{"compound": "Pb2CdSnS4", "space_group": "P4mm", "system": "+1.5% biaxial strain in the (001) plane, other dimensions held", "method": "BEEF-vdW", "total energy per atom referenced to zero strain [meV per atom]": 4.005, "mean in-plane stress (negative in compression) [GPa]": 1.704}
{"compound": "IrCo4", "space_group": "No. 12", "system": "-2.4% uniaxial strain along [100]", "method": "PBEsol", "remark": "doubtful", "total energy per atom referenced to zero strain [meV per atom]": 8.181}
{"compound": "cubic dipotassium hexabromoosmate", "system": "+1% uniaxial strain along [111]", "method": "MACE-MPA-0 (machine-learned potential)", "total energy per atom referenced to zero strain [meV per atom]": 0.142, "uniaxial normal stress (compression negative) [GPa]": 0.133}
{"compound": "Pb2MgCdSn2Se6", "space_group": "No. 5", "system": "-0.5% biaxial strain in the (010) plane", "method": "r2SCAN", "total energy per atom referenced to zero strain [meV per atom]": 0.460, "mean in-plane stress (negative in compression) [GPa]": -0.508}
{"compound": "MnCo4Pt", "space_group": "No. 10", "system": "+4.5% uniaxial strain along [100], other dimensions held", "method": "MACE-MPA-0 (machine-learned potential)", "total energy per atom referenced to zero strain [meV per atom]": 25.43, "uniaxial normal stress (compression negative) [GPa]": 13.58}
{"compound": "In7GaP5Sb3", "space_group": "No. 160", "system": "+1.5% biaxial strain in the (0001) plane", "method": "r2SCAN", "total energy per atom referenced to zero strain [meV per atom]": 4.734, "mean in-plane stress (negative in compression) [GPa]": 1.739}
{"compound": "In2B4PSb5", "space_group": "No. 156", "system": "+1.5% biaxial strain in the (0001) plane, other dimensions held", "method": "r²SCAN+rVV10", "remark": "doubtful", "total energy per atom referenced to zero strain [meV per atom]": 5.266}
{"compound": "GeSn11", "space_group": "P31m", "system": "+3% shear strain between [0001] and [1-100]", "method": "PET-OMat-S (machine-learned potential)", "total energy per atom referenced to zero strain [meV per atom]": 1.870, "shear component of the stress tensor [GPa]": 0.572}
{"compound": "SrPbGe2O6", "space_group": "No. 225", "system": "-1.5% uniaxial strain along [111]", "method": "SevenNet-0 (machine-learned potential)", "total energy per atom referenced to zero strain [meV per atom]": 2.407, "uniaxial normal stress (compression negative) [GPa]": -4.433}
{"compound": "ordered Cd0.25Hg0.75S", "space_group": "No. 160", "system": "-2.4% uniaxial strain along [11-20]", "method": "Stillinger-Weber (force field)", "total energy per atom referenced to zero strain [meV per atom]": 3.578, "uniaxial normal stress (compression negative) [GPa]": -1.899}
{"compound": "hexagonal iron monogermanide", "space_group": "No. 191", "system": "+0.8% uniaxial strain along [11-20]", "method": "r2SCAN", "remark": "doubtful", "total energy per atom referenced to zero strain [meV per atom]": 0.600, "uniaxial normal stress (compression negative) [GPa]": 1.649}
{"compound": "VCoSi", "space_group": "No. 62", "system": "+3% biaxial strain in the (010) plane, other dimensions held", "method": "MACE-MPA-0 (machine-learned potential)", "total energy per atom referenced to zero strain [meV per atom]": 26.91, "mean in-plane stress (negative in compression) [GPa]": 11.05}
{"compound": "Sb2InSn", "space_group": "No. 123", "system": "-2% biaxial strain in the (001) plane", "method": "HSE06", "remark": "doubtful", "total energy per atom referenced to zero strain [meV per atom]": 12.32}
{"compound": "ZnSnCl6", "space_group": "No. 148", "system": "-1.5% biaxial strain in the (0001) plane", "method": "r2SCAN", "total energy per atom referenced to zero strain [meV per atom]": 2.335, "mean in-plane stress (negative in compression) [GPa]": -0.904}
{"compound": "MnFe5GeGa", "space_group": "No. 38", "system": "+0.5% uniaxial strain along [010]", "method": "HSE06", "remark": "doubtful", "total energy per atom referenced to zero strain [meV per atom]": 0.267, "uniaxial normal stress (compression negative) [GPa]": 0.927}
{"compound": "MgPb3S2SeTe", "space_group": "I4mm", "system": "+0.8% uniaxial strain along [110]", "method": "CHGNet 0.3.0 (machine-learned potential)", "total energy per atom referenced to zero strain [meV per atom]": 0.096, "uniaxial normal stress (compression negative) [GPa]": 0.129}
{"compound": "Ti5C4N", "space_group": "Immm", "system": "+2.25% biaxial strain in the (010) plane", "method": "GFN1-xTB (tight binding)", "total energy per atom referenced to zero strain [meV per atom]": 14.09, "mean in-plane stress (negative in compression) [GPa]": 9.568}
{"compound": "L10 CoPt", "space_group": "No. 123", "system": "-0.75% biaxial strain in the (001) plane", "method": "PET-OMat-S (machine-learned potential)", "total energy per atom referenced to zero strain [meV per atom]": 1.445, "mean in-plane stress (negative in compression) [GPa]": -2.338}
{"compound": "Ba2AuN", "space_group": "No. 63", "system": "+1% biaxial strain in the (001) plane", "method": "r2SCAN", "total energy per atom referenced to zero strain [meV per atom]": 0.988, "mean in-plane stress (negative in compression) [GPa]": 0.689}
{"compound": "Li4OBr2", "space_group": "I4/mmm", "system": "+1% biaxial strain in the (110) plane", "method": "r2SCAN", "remark": "doubtful: the differences between the cells may be largely numerical noise or rounding", "total energy per atom referenced to zero strain [meV per atom]": 0.460}
{"compound": "Co4Ni4N", "space_group": "No. 139", "system": "+3.6% uniaxial strain along [001], other dimensions held", "method": "HSE06", "remark": "doubtful", "total energy per atom referenced to zero strain [meV per atom]": 10.85, "uniaxial normal stress (compression negative) [GPa]": 8.544}
{"compound": "cubic strontium titanium trioxide", "system": "+1.2% biaxial strain in the (111) plane", "method": "SevenNet-l3i5 (machine-learned potential)", "total energy per atom referenced to zero strain [meV per atom]": 3.574, "mean in-plane stress (negative in compression) [GPa]": 3.842}
{"compound": "Ti2PtAl3", "space_group": "P63/mmc", "system": "+3% biaxial strain in the (0001) plane", "method": "MACE-MPA-0 (machine-learned potential)", "total energy per atom referenced to zero strain [meV per atom]": 16.48, "mean in-plane stress (negative in compression) [GPa]": 5.465}
{"compound": "HfNb3In2", "space_group": "P1", "system": "-3% biaxial strain in the (001) plane", "method": "SevenNet-l3i5 (machine-learned potential)", "total energy per atom referenced to zero strain [meV per atom]": 16.74, "mean in-plane stress (negative in compression) [GPa]": -4.724}
{"compound": "La2Au4Zn2AlGa", "space_group": "C222", "system": "+3.6% shear strain between [100] and [010]", "method": "PBEsol", "total energy per atom referenced to zero strain [meV per atom]": 2.569, "shear component of the stress tensor [GPa]": 1.113}
{"compound": "LaMn2GeSi", "space_group": "No. 107", "system": "+1% biaxial strain in the (001) plane", "method": "PET-OMat-S (machine-learned potential)", "total energy per atom referenced to zero strain [meV per atom]": 1.549, "mean in-plane stress (negative in compression) [GPa]": 1.358}
{"compound": "Pt7Cu", "space_group": "No. 225", "system": "+2% uniaxial strain along [111]", "method": "MEAM (force field)", "total energy per atom referenced to zero strain [meV per atom]": 3.609, "uniaxial normal stress (compression negative) [GPa]": 3.871}
{"compound": "ZrNbSi2Bi2", "space_group": "No. 99", "system": "+2.4% uniaxial strain along [001], other dimensions held", "method": "PET-MAD-S 1.6 (machine-learned potential)", "total energy per atom referenced to zero strain [meV per atom]": 3.774, "uniaxial normal stress (compression negative) [GPa]": 2.237}
{"compound": "LuVPO", "space_group": "No. 51", "system": "+2% biaxial strain in the (100) plane", "method": "MACE-MPA-0+D3(BJ) (machine-learned potential)", "total energy per atom referenced to zero strain [meV per atom]": 10.66, "mean in-plane stress (negative in compression) [GPa]": 4.916}
{"compound": "LaTaO4 (lanthanum orthotantalate)", "space_group": "No. 36", "system": "+3% uniaxial strain along [100]", "method": "SevenNet-0+D3(BJ) (machine-learned potential)", "total energy per atom referenced to zero strain [meV per atom]": 10.73, "uniaxial normal stress (compression negative) [GPa]": 8.317}
{"compound": "Ti5MoFe6", "space_group": "No. 71", "system": "+3.6% uniaxial strain along [100], other dimensions held", "method": "SevenNet-0 (machine-learned potential)", "remark": "doubtful: it relaxed to a cell whose proportions differ from the given one's by over 8%", "total energy per atom referenced to zero strain [meV per atom]": 10.87, "uniaxial normal stress (compression negative) [GPa]": 7.957}
{"compound": "beta-gallium monoselenide", "space_group": "No. 194", "system": "+1% uniaxial strain along [0001], other dimensions held", "method": "SevenNet-0+D3(BJ) (machine-learned potential)", "total energy per atom referenced to zero strain [meV per atom]": 0.317, "uniaxial normal stress (compression negative) [GPa]": 0.395}